DFT results

methylated amorphous SiO2 as a model for SiOCH, with 2.8 Si–CH3 nm⁻² and 1.4 OH nm⁻², reaction C4H10O3P* + H2 → BuPO3H2 + H* at a full inhibitor layer of butylphosphonic acid (bound by BuPO3H2 + OH* → PC4H10O3* + H2O; 0.7 per nm²), 1.45 nm² cell, gas at 10 Pa
functional: transition-state theory on r2SCAN+rVV10
remark: this method missed its lab check on layers' densities and losses; one patch of a glass that a learned potential made; the slab may have a lower form
log10 of the net rate per site in s⁻¹, ignoring competing reactions (150 °C): -17.1
log10 of the net rate per site in s⁻¹, ignoring competing reactions (250 °C): -13.4
log10 of the net rate per site in s⁻¹, ignoring competing reactions (350 °C): -10.9
log10 of the net rate per site in s⁻¹, ignoring competing reactions (450 °C): -9.1

clean ruthenium (0001) surface, reaction C5H9O2* → C4H9* + CO2 at a full inhibitor layer of pivalic acid (bound by tBuCOOH → C5H9O2* + ½ H2; 3.8 per nm²), 1.57 nm² cell
functional: transition-state theory on rev-vdW-DF2//r2SCAN+rVV10
remark: r2SCAN+rVV10 missed its lab check on layers' densities and losses; a higher saddle may lie on the way; faster ways of decomposing weren't searched; other bonds change too; the loss may only thin the layer; with estimated vibrations
log10 of the net rate per site in s⁻¹, ignoring competing reactions (150 °C): -4.6
log10 of the net rate per site in s⁻¹, ignoring competing reactions (250 °C): -1.2
log10 of the net rate per site in s⁻¹, ignoring competing reactions (350 °C): 1.1
log10 of the net rate per site in s⁻¹, ignoring competing reactions (450 °C): 2.8

amorphous Si3N4 with 4.3×10¹⁴ cm⁻² NH2 and 4.3×10¹⁴ cm⁻² NH, reaction N-H* + LaCp3 → N-La(C5H5)2* + CpH (LaCp3 = tris(cyclopentadienyl)lanthanum), 1.16 nm² cell, gas at 10 Pa
functional: transition-state theory on r2SCAN+rVV10
remark: this method missed its lab check on sticking probabilities; crowded by its periodic images; its edge-sharing tetrahedra may be unusually reactive; one patch of a glass that a learned potential made; the slab has a lower form
log10 of the net rate per site in s⁻¹, ignoring competing reactions (150 °C): 2.6
log10 of the net rate per site in s⁻¹, ignoring competing reactions (250 °C): 3.6
log10 of the net rate per site in s⁻¹, ignoring competing reactions (350 °C): 3.0
log10 of the net rate per site in s⁻¹, ignoring competing reactions (450 °C): 2.4

non-crystalline HfO2 with 6.7 surface OH groups per square nanometer, reaction O-H* + HfCp(NMe2)3 → O-Hf(C5H5)(NMe2)2* + HNMe2 (HfCp(NMe2)3 = (cyclopentadienyl)tris(dimethylamido)hafnium) at a full inhibitor layer of aniline (bound by aniline + OH* → C6H6N* + H2O; 4.2 per nm²), 1.19 nm² cell, gas at 10 Pa
functional: transition-state theory on r2SCAN+rVV10
remark: not checked against measurements; a spectator ligand has slipped on or left its metal; a surface atom is drawn up, over an unknown barrier; an unconfirmed saddle; one patch of a glass that a learned potential made; with estimated vibrations
log10 of the net rate per site in s⁻¹, ignoring competing reactions (150 °C): -27.3
log10 of the net rate per site in s⁻¹, ignoring competing reactions (250 °C): -23.5
log10 of the net rate per site in s⁻¹, ignoring competing reactions (350 °C): -20.9

clean tungsten (110) surface, reaction [C5H14NSi]* + AlEt3 → Et* + [C5H14NSi]AlEt2* (AlEt3 = triethylaluminium) at a full inhibitor layer of (dimethylamino)trimethylsilane (bound by SiMe3(NMe2) → SiC5H14N* + ½ H2; 2.0 per nm²), 1.48 nm² cell, gas at 10 Pa
functional: transition-state theory on r2SCAN+rVV10
remark: not checked against measurements; the product can fall back, so it assumes a further step that takes 1 s; with estimated vibrations
log10 of the net rate per site in s⁻¹, ignoring competing reactions (150 °C): -18.3
log10 of the net rate per site in s⁻¹, ignoring competing reactions (250 °C): -16.6
log10 of the net rate per site in s⁻¹, ignoring competing reactions (350 °C): -16.4